When an O atom (bonded to 2 In, 1 Ga and 1 Zn; 3.12 Å from the defect) at interstitial H (charge +1; as a hydroxyl; nearest metals Zn at 2.6 Å, Zn at 2.6 Å, In at 2.8 Å, In at 2.9 Å and Ga at 3.2 Å) in a-InGaZnO$_{4}$ (low density, 5.24 g/cc) is calculated with HSE06 on r2SCAN geometries (remark: such values missed their lab check; a learned potential made the glass), the NQCC C_Q for ¹⁷O is 2.29 MHz.